Simulation summary

## monoclinic NbTlOBr4 (space group C2)
vdW-DF-cx results
density: 5.59 g/cm³
energy above competing phases: -21 meV/atom

## tetragonal Pb2KBr5 (space group I4/mcm)
DFT-r2SCAN results
electronic permittivity: 4.63

## Zn3B7O13Cl boracite
r²SCAN, of the electrons alone, at long wavelengths results
birefringence: 0.039
refractive index: 1.760

## orthorhombic Mo2P (space group Pmmn)
DFT-r2SCAN results
net magnetic moment: 0.00 μB per atom

## tetragonal Cu2SrAs2 (space group P4/nmm)
DFT-r2SCAN results
width of the hyperbolic range of photon energy: 0.39 eV
chroma C*: 12
lightness L*: 61
redness a*: 5
yellowness b*: -11
least plasma energy over polarisations: 2.46 eV

## trigonal SnSb4Te7 (space group P-3m1)
r²SCAN+rVV10 results
density: 6.37 g/cm³
energy above competing phases: 0 meV/atom
cohesive energy: 2.84 eV/atom

## orthorhombic Al6Hf (space group Cmmm)
DFT-r2SCAN results
formation energy: -0.23 eV per atom

## orthorhombic Co2FeCrB2 (space group Fmm2)
DFT-PBE results
largest atomic moment: 1.18 μB
magnetisation: 0.87 T
size of the spin polarisation at Fermi level: 26 %
lead of parallel spins over the best other order: 18 meV per magnetic atom